First-principles data

orthorhombic hafnium niobium carbide (Hf3NbC4) in #65, neutral carbon vacancy (V_C) (next to 5 Hf and 1 Nb), 32 atoms per supercell by r²SCAN+SOC -> density of electronic states g(E) within roughly 0.4 eV on either side of the Fermi level 0.214 states/eV per atom
tetragonal lanthanum zinc aluminum silicide (LaZnAl2Si) in #107, neutral antisite silicon on the zinc sublattice (Si_Zn), 25 atoms per supercell by PBEsol -> density of electronic states g(E) within roughly 0.4 eV on either side of the Fermi level 0.426 states/eV per atom